Computed values

[ωB97M-V/SMD//B3LYP-D4 with 12 explicit outer waters and a learned potential's vibrations] aqueous conversion of [Y(C2H4NO2)(H2O)6]²⁺ (square antiprismatic, singlet, ligand bound by 1 amine N and 1 carboxyl O) to [Y(C2H4NO2)(H2O)7]²⁺ (tricapped trigonal prismatic, singlet, ligand bound by 1 amine N and 1 carboxyl O), balanced by liquid water; ligand, in any protonation state: glycinate (remark: not checked against measurements; unsure by about 10 kJ/mol): standard Gibbs energy change at 25 °C = 27.0 kJ/mol
[PBE0-D3(BJ)/SMD//B3LYP-D4 with no outer waters] aqueous conversion of [Fe(C2H4NO2)(OH)(H2O)3]⁺ (octahedral, sextet, ligand bound by 1 amine N and 1 carboxyl O) to [Fe(C2H5NO2)(OH)2(H2O)3]⁺ (octahedral, sextet, ligand bound by 1 carboxyl O, protonated at amine N), balanced by liquid water; ligand, in any protonation state: glycinate (remark: not checked against measurements): standard Gibbs energy change at 25 °C = 16.7 kJ/mol
[r2SCAN-D4/SMD//B3LYP-D4 with no outer waters] aqueous conversion of [NiF4(H2O)2]²⁻ (distorted octahedral, triplet) to [NiF4]²⁻ (tetrahedral, triplet), water in the balanced reaction taken as liquid (remark: not checked against measurements; a species may have a lower form): standard Gibbs energy change at 25 °C = 19.9 kJ/mol
[PBE0-D3(BJ)/SMD//B3LYP-D4 with no outer waters] aqueous conversion of [YF2(H2O)6]⁺ (dodecahedral, singlet) to [YF2(H2O)5]⁺ (pentagonal bipyramidal, singlet), water in the balanced reaction taken as liquid (remark: not checked against measurements): standard Gibbs energy change at 25 °C = -4.9 kJ/mol
[ωB97M-V/SMD//B3LYP-D4 with no outer waters] aqueous conversion of [Ni(OH)2(H2O)4] (octahedral, triplet) to [Ni(OH)2(H2O)2] (square planar, triplet), water in the balanced reaction taken as liquid (remark: not checked against measurements): standard Gibbs energy change at 25 °C = 10.7 kJ/mol
[ωB97M-V/SMD//B3LYP-D4 with no outer waters] aqueous conversion of [Y(NH3)(H2O)7]³⁺ (square antiprismatic, singlet) to [Y(NH3)(H2O)6]³⁺ (capped trigonal prismatic, singlet), water in the balanced reaction taken as liquid (remark: not checked against measurements): standard Gibbs energy change at 25 °C = 11.6 kJ/mol
[LC-ωPBE-D3(BJ)/SMD//B3LYP-D4 with no outer waters] aqueous conversion of [Sn(SO4)(H2O)3] (distorted seesaw, singlet, ligand bound by 1 sulfuryl O) to [Sn(SO4)(H2O)2] (trigonal pyramidal, singlet, ligand bound by 1 sulfuryl O), balanced by liquid water; ligand, in any protonation state: sulfate (remark: not checked against measurements): standard Gibbs energy change at 25 °C = -2.0 kJ/mol
[PBE0-D3(BJ)/SMD//B3LYP-D4 with no outer waters] the aqueous conversion of [Zn(CH2N5)(OH)(H2O)2] (distorted tetrahedral, singlet, ligand bound by 1 ring N) to [Zn(CH3N5)(OH)2(H2O)] (tetrahedral, singlet, ligand bound by 1 ring N, protonated at ring N), balanced by liquid water; ligand, in any protonation state: 5-aminotetrazolate (remark: not checked against measurements): standard Gibbs energy change at 25 °C = 11.2 kJ/mol
[PBE0-D3(BJ)/SMD//B3LYP-D4 with no outer waters] the aqueous conversion of [Bi(C2H8NO)(OH)(H2O)5]³⁺ (distorted pentagonal bipyramidal, singlet, ligand bound by 1 alcohol OH, protonated at amine N and coordinated alcohol O) to [Bi(C2H8NO)(OH)(H2O)4]³⁺ (pentagonal pyramidal, singlet, ligand bound by 1 alcohol OH, protonated at amine N and coordinated alcohol O), balanced by liquid water; ligand, in any protonation state: ethanolamine (remark: not checked against measurements): standard Gibbs energy change at 25 °C = -4.0 kJ/mol
[LC-ωPBE-D3(BJ)/SMD//B3LYP-D4 with no outer waters] aqueous conversion of [Cu(C2H7O7P2)(H2O)4]⁺ (octahedral, doublet, ligand bound by 1 alcohol OH and 1 phosphoryl O, protonated at coordinated alcohol O and phosphoryl O ×3) to [Cu(C2H7O7P2)(H2O)3]⁺ (square pyramidal, doublet, ligand bound by 2 phosphoryl O, protonated at alcohol O and phosphoryl O ×3), balanced by liquid water; ligand, in any protonation state: 1-hydroxyethane-1,1-diphosphonate (remark: not checked against measurements): standard Gibbs energy change at 25 °C = -0.7 kJ/mol
[LC-ωPBE-D3(BJ)/SMD//B3LYP-D4 with no outer waters] aqueous conversion of [W(OH)2(H2O)4]²⁺ (octahedral, triplet) to [WO(H2O)5]²⁺ (octahedral, singlet), water in the balanced reaction taken as liquid (remark: not checked against measurements): standard Gibbs energy change at 25 °C = 10.1 kJ/mol
[ωB97M-V/SMD//B3LYP-D4 with no outer waters] aqueous conversion of [PbF2(H2O)] (distorted trigonal pyramidal, singlet) to [PbF2(H2O)2] (seesaw, singlet), water in the balanced reaction taken as liquid (remark: not checked against measurements): standard Gibbs energy change at 25 °C = 8.6 kJ/mol
[LC-ωPBE-D3(BJ)/SMD//B3LYP-D4 with no outer waters] aqueous conversion of [Hg(C3H4N2)(H2O)5]²⁺ (distorted octahedral, singlet, ligand bound by 1 ring N, protonated at ring N) to [Hg(C3H4N2)(H2O)3]²⁺ (seesaw, singlet, ligand bound by 1 ring N, protonated at ring N), balanced by liquid water; ligand, in any protonation state: imidazole (remark: not checked against measurements): standard Gibbs energy change at 25 °C = -12.8 kJ/mol
[LC-ωPBE-D3(BJ)/SMD//B3LYP-D4 with no outer waters] aqueous conversion of [Cu(C4H4O4)(H2O)5] (octahedral, doublet, ligand bound by 1 carboxyl O) to [Cu(C4H4O4)(H2O)3] (square pyramidal, doublet, ligand bound by 2 carboxyl O), balanced by liquid water; ligand, in any protonation state: succinate (remark: not checked against measurements): standard Gibbs energy change at 25 °C = -8.0 kJ/mol
[PBE0-D3(BJ)/SMD//B3LYP-D4 with no outer waters] aqueous conversion of [VO2Cl2]⁻ (tetrahedral, singlet) to [VO2Cl2(H2O)2]⁻ (octahedral, singlet), water in the balanced reaction taken as liquid (remark: not checked against measurements): standard Gibbs energy change at 25 °C = 44.6 kJ/mol
[PBE0-D3(BJ)/SMD//B3LYP-D4 with no outer waters] the aqueous conversion of [Ni(C2H3O2)2(H2O)3] (distorted octahedral, triplet, ligand bound by 3 carboxyl O) to [Ni(C2H3O2)2(H2O)2] (octahedral, triplet, ligand bound by 4 carboxyl O), balanced by liquid water; ligand, in any protonation state: acetate (remark: not checked against measurements): standard Gibbs energy change at 25 °C = 4.1 kJ/mol
[ωB97M-V/SMD//B3LYP-D4 with 12 explicit outer waters and a learned potential's vibrations] the aqueous conversion of [Cu(C2H3O2)(H2O)] (linear, singlet, ligand bound by 1 carboxyl O) to [Cu(C2H3O2)(H2O)2] (trigonal planar, singlet, ligand bound by 1 carboxyl O), balanced by liquid water; ligand, in any protonation state: acetate (remark: not checked against measurements; unsure by about 10 kJ/mol): standard Gibbs energy change at 25 °C = 11.0 kJ/mol
[ωB97M-V/SMD//B3LYP-D4 with no outer waters] formation of trigonal-bipyramidal [In(OH)2(H2O)3]⁺(aq) from octahedral [In(OH)2(H2O)4]⁺(aq) (both singlets), water in the balanced reaction taken as liquid (remark: not checked against measurements): standard Gibbs energy change at 25 °C = 12.0 kJ/mol
[PBE0-D3(BJ)/SMD//B3LYP-D4 with no outer waters] aqueous conversion of [Ce(HO2)2(H2O)5]⁺ (distorted tricapped trigonal prismatic, doublet, ligand bound by 2 O and 2 OH, protonated at coordinated O ×2) to [Ce(HO2)2(H2O)4]⁺ (square antiprismatic, doublet, ligand bound by 2 O and 2 OH, protonated at coordinated O ×2), balanced by liquid water; ligand, in any protonation state: peroxide (remark: not checked against measurements): standard Gibbs energy change at 25 °C = -13.6 kJ/mol
[r2SCAN-D4/SMD//B3LYP-D4 with no outer waters] aqueous conversion of [Ga(C2H5O7P2)(OH)(H2O)2]⁻ (trigonal bipyramidal, singlet, ligand bound by 2 phosphoryl O, protonated at alcohol O and phosphoryl O) to [Ga(C2H6O7P2)(OH)2(H2O)]⁻ (trigonal bipyramidal, singlet, ligand bound by 2 phosphoryl O, protonated at alcohol O and phosphoryl O ×2), balanced by liquid water; ligand, in any protonation state: 1-hydroxyethane-1,1-diphosphonate (remark: not checked against measurements): standard Gibbs energy change at 25 °C = 6.7 kJ/mol
[r2SCAN-D4/SMD//B3LYP-D4 with no outer waters] aqueous conversion of [Sc(NH3)(OH)(H2O)4]²⁺ (octahedral, singlet) to [Sc(NH3)(OH)(H2O)5]²⁺ (pentagonal bipyramidal, singlet), water in the balanced reaction taken as liquid (remark: not checked against measurements): standard Gibbs energy change at 25 °C = 9.6 kJ/mol
[PBE0-D3(BJ)/SMD//B3LYP-D4 with no outer waters] aqueous conversion of [In(C5HF6O2)(H2O)4]²⁺ (octahedral, singlet, ligand bound by 2 carbonyl O) to [In(C5HF6O2)(H2O)5]²⁺ (pentagonal bipyramidal, singlet, ligand bound by 2 carbonyl O), balanced by liquid water; ligand, in any protonation state: hexafluoroacetylacetonate (remark: not checked against measurements): standard Gibbs energy change at 25 °C = 18.2 kJ/mol
[ωB97M-V/SMD//B3LYP-D4 with no outer waters] aqueous conversion of [Hg(C2H3N3)(H2O)5]²⁺ (octahedral, singlet, ligand bound by 1 ring N, protonated at ring N) to [Hg(C2H3N3)(H2O)4]²⁺ (trigonal bipyramidal, singlet, ligand bound by 1 ring N, protonated at ring N), balanced by liquid water; ligand, in any protonation state: 1,2,4-triazole (remark: not checked against measurements): standard Gibbs energy change at 25 °C = -1.3 kJ/mol
[PBE0-D3(BJ)/SMD//B3LYP-D4 with no outer waters] aqueous conversion of [Ni(C6H4O2)(OH)(H2O)3]⁻ (octahedral, triplet, ligand bound by 2 phenolic O) to [Ni(C6H4O2)(OH)(H2O)2]⁻ (square pyramidal, triplet, ligand bound by 2 phenolic O), balanced by liquid water; ligand, in any protonation state: catecholate (remark: not checked against measurements): standard Gibbs energy change at 25 °C = 1.8 kJ/mol